Simulation summary

Formula & Symmetry & System & Theory & Lattice thermal conductivity along c at 300 K by the Boltzmann equation in r2SCAN [W/(m K)] \\
\hline
Al2 Ge1 N4 Zn1 & #31 & temperature: 300 & r2SCAN & 75.09 \\